Calculated properties

PBEsol run on Al4As3P (space group P-4m2) finished: heat of formation = -0.46 eV per atom
PBEsol run on B2CaHfO6 (space group R-3c) finished: heat of formation = -3.00 eV per atom
r2SCAN+D3(BJ) run on Al2As4Bi3In5 (space group R3m) finished: heat of formation = -0.19 eV per atom
BEEF-vdW run on AuGaY (space group P6_3/mmc) finished: heat of formation = -0.75 eV per atom
PBEsol run on AgAu2Cu (space group Pmm2) finished: heat of formation = 0.00 eV per atom
r2SCAN+rVV10 run on Mg2Pb2S3Se (space group R3m) finished: heat of formation = -1.00 eV per atom
PBEsol+D3(BJ) run on anatase-type stannic oxide (space group I4_1/amd) (remark: doubtful: it includes the strain energy of another functional's geometry) finished: heat of formation = -1.76 eV per atom; vs observed: SnO2 (rutile, P42/mnm): formation enthalpy -138.8 kcal/mol
LDA run on LaGaOSe2 (space group Pbcm) (remark: doubtful: it includes the strain energy of another functional's geometry) finished: heat of formation = -1.88 eV per atom
RPA@r2SCAN run on NaSe2Ta (space group P-6m2) finished: heat of formation = -1.09 eV per atom
PBEsol run on NbRu4Sc (space group F-43m) finished: heat of formation = -0.16 eV per atom
LDA run on TiV2Si6 (space group C222) (remark: doubtful: it includes the strain energy of another functional's geometry) finished: heat of formation = -0.62 eV per atom
r2SCAN+rVV10 run on F2Mn2OS2Sr2 (space group I4/mmm) finished: heat of formation = -2.71 eV per atom